Compound, System, Functional, Remark, Result
single H substituting for one O in amorphous In–Si oxide of composition In:Si = 5:1, "mean over 5 sites with 4 In around the site, Fermi level at the conduction band minimum, against ½O2 and ½H2", HSE06 hybrid DFT, "a learned potential made the glass; not checked against measurements; some of its traps are shallow in r2SCAN, and may ionise in a larger cell; at some sites another trap is over 1 eV lower", formation energy of the defect in the -1 charge state 4.51 eV
CCH2CC(O)O* on Ir(100), -, optB88-vdW//rev-vdW-DF2, the same calculation in rev-vdW-DF2 missed its lab check, "ΔE_form with CH4, H2O and H2 gases as the energy reference 4.02 eV"
O vacancy near the interface of amorphous SiO2 on single-layer MoS2, "in a-SiO2, 5.5 Å from interface 2, site bonded to 2 Si, E_F at the monolayer MoS2 VBM, referenced to molecular O2", HISS, one site in one model; not converged with the cell's size; not checked against measurements, "formation energy, charge state +2 7.03 eV"
OH* on Rh(100), -, rev-vdW-DF2, this method missed its lab check, formation energy relative to H2O(g) and H2(g) -0.31 eV
interstitial oxygen in amorphous indium gallium zinc oxide (In:Ga:Zn = 2:1:2), "relative to (1/2)O2 with E_F at the CB minimum, site whose relaxed q = 0 state is a peroxy group, bonds in Å: first O to Ga 1.88 and In 2.24, second O to In 2.19 and 2.24", HISS, "a learned potential made the glass; not checked against measurements, and a related check on crystals missed; one site in one model", formation energy of the defect in the 0 charge state 0.79 eV
COOH adsorbed on the Ru(10-15) surface with 1.8 preadsorbed EtCp ligands per nm², supercell area of 1.69 nm², optB88-vdW//rev-vdW-DF2, the same calculation in rev-vdW-DF2 missed its lab check on clean surfaces, "ΔE_form with H2O, CH4 and H2 gases as the energy reference 0.59 eV"
a Ge vacancy near the interface of SiO2 on Si0.5Ge0.5(001) strained to Si, "3.3 Å into the Si0.5Ge0.5 from interface 2, at a site bonded to 2 Ge + 2 Si, Fermi level at the VBM of Si0.5Ge0.5, against Ge", HSE06 hybrid DFT, one site in one model; not converged with the cell's size; not checked against measurements, "formation energy, charge state +1 3.77 eV"
H_i in low-density a-InGaZnO4 (ρ = 5.53 g/cm³), "mean across sites, E_F at CBM, reservoir ½H2", HISS, a learned potential made the glass; not checked against measurements, formation energy of the defect in the +1 charge state -0.30 eV
S substituting for O near the interface of amorphous HfO2 on single-layer MoS2, "1.2 Å into the amorphous HfO2 from interface 1, at a site bonded to 3 Hf, Fermi level at the VBM of monolayer MoS2, against orthorhombic S8 and O2 molecules", HISS, one site in one model; includes a wider rearrangement of the stack; not converged with the cell's size; not checked against measurements, "formation energy, charge state +6 -2.88 eV; formation energy, charge state +4 -2.41 eV; formation energy, charge state +3 -0.25 eV"
interstitial O near the interface of amorphous HfO2 on amorphous In3GaZn2O8, "1.4 Å into the amorphous HfO2 from interface 2, bonded to 2 Hf + 1 O at charge 0, bonded to 2 Hf + 1 Zn at charge -2, Fermi level at the VBM of amorphous In3GaZn2O8, against O2 molecules", r2SCAN meta-GGA, one site in one model; the defect moves or rebonds away from this site; not converged with the cell's size; not checked against measurements, "formation energy, charge state -1 2.04 eV; formation energy, charge state -2 2.46 eV"
interstitial F in amorphous Ga-Zn-O with an Ga/Zn atomic ratio of 1/2, "site where it relaxes to a fluoride ion in the -1 charge state, d(F–Zn) = 1.91, 2.11, 2.32 Å, E_F = E_C, μ_F = ½E(F2)", DD-PBE0, a learned potential made the glass; not checked against measurements; one site in one model, formation energy of the defect in the -1 charge state -4.47 eV
interstitial fluorine in amorphous indium gallium zinc oxide (In:Ga:Zn = 2:3:1), "site where it relaxes to a fluoride ion in charge state -1, F coordinated to two Ga atoms at 1.99 and 1.99 Å, E_F at the CBM, relative to ½F2", r2SCAN meta-GGA, a learned potential made the glass; not checked against measurements; one site in one model; may include the glass's own relaxation, formation energy of the defect in the -1 charge state -3.24 eV